Simulation summary

## GaInAsSb (P3m1), Ge dopant on an As site (Ge_As), 1-in-9 replacement
LDA results
lattice parameter along the a axis: 4.255 Å
cell parameter along the c axis: 7.039 Å
⟨d_NN⟩ (dopant site, 4-fold coordination): 2.525 Å
ΔV/V (per-atom volumes): -0.266 %

## Ta5Nb (P2/m)
PBEsol results
lattice parameter along the a axis: 2.835 Å
cell length b: 4.641 Å
cell parameter along the c axis: 8.046 Å
mass density: 15.65 g/cm^3
mean NN distance: 2.831 Å
β angle of the conventional unit cell: 90.04 degrees

## SrFe4Sb12 (Im-3), Ru substituting for Fe, 25% Ru
PBE results
lattice parameter along the a axis: 9.273 Å
⟨d_NN⟩ (dopant site, 6-fold coordination): 2.638 Å
ΔV/V (per-atom volumes): 1.821 %

## HfMoN2 (Pnnm)
PBEsol results
lattice parameter along the a axis: 5.028 Å
cell length b: 5.736 Å
cell parameter along the c axis: 2.968 Å
mass density: 11.74 g/cm^3
mean NN distance: 2.216 Å
shortest interatomic distance: 2.215 Å

## SrPd3O4 (Pm-3n), P substituting for O, 1 in 16
r2SCAN results
lattice parameter along the a axis: 5.919 Å
⟨d_NN⟩ (dopant site, 3-fold coordination): 2.159 Å
ΔV/V (per-atom volumes): 3.434 %

## FeCoSi4 (R-3m), Zn dopant on a Fe site (Zn_Fe), 1-in-4 replacement
PBE results
lattice parameter along the a axis: 3.828 Å
cell parameter along the c axis: 18.75 Å
⟨d_NN⟩ (dopant site, 8-fold coordination): 2.484 Å
ΔV/V (per-atom volumes): 2.349 %

## LaFeSi (P4/nmm), Mn substituting for Fe, 1 in 8
PBE results
lattice parameter along the a axis: 4.085 Å
cell parameter along the c axis: 7.285 Å
⟨d_NN⟩ (dopant site, 4-fold coordination): 2.405 Å
ΔV/V (per-atom volumes): 0.643 %

## HfNbCN (R3m), Zr substituting for Hf, 1 in 7
LDA results
lattice parameter along the a axis: 3.150 Å
cell parameter along the c axis: 15.52 Å
⟨d_NN⟩ (dopant site, 6-fold coordination): 2.261 Å
ΔV/V (per-atom volumes): 0.305 %

## HfVO4 (Cmmm)
r2SCAN results
lattice parameter along the a axis: 6.498 Å
cell length b: 6.607 Å
cell parameter along the c axis: 3.123 Å
mass density: 7.267 g/cm^3
mean NN distance: 1.952 Å
shortest interatomic distance: 1.889 Å

## Y2ScInN4 (R-3m)
LDA results
lattice parameter along the a axis: 3.327 Å
cell parameter along the c axis: 31.88 Å
mass density: 6.415 g/cm^3
mean NN distance: 2.318 Å
shortest interatomic distance: 2.291 Å

## Na3AlP2 (Ibam), Te dopant on a P site (Te_P), 12.5% Te-doped
r2SCAN results
lattice parameter along the a axis: 6.844 Å
cell length b: 13.39 Å
cell parameter along the c axis: 6.106 Å
⟨d_NN⟩ (dopant site, 2-fold coordination): 2.840 Å
ΔV/V (per-atom volumes): 5.244 %

## CdHgSSe (P3m1)
LDA results
lattice parameter along the a axis: 4.181 Å
cell parameter along the c axis: 6.849 Å